We ran r2SCAN meta-GGA on an O atom (bonded to 1 In and 2 Ga; to 2 In and 2 Ga without the defect; 1.96 Å from the defect) at an O vacancy (charge +2; the missing O was bonded to 1 In, 2 Ga and 1 Zn; nearest metals Zn at 2.4 Å, Ga at 2.5 Å, In at 2.8 Å, Ga at 2.9 Å and Ga at 3.5 Å) in non-crystalline In–Ga–Zn oxide with [In]:[Ga]:[Zn] = 3:2:1 (remark: such values missed their lab check; a learned potential made the glass) and found that its quadrupole coupling C_Q of ¹⁷O is 4.57 MHz and its field-gradient asymmetry η is 0.79.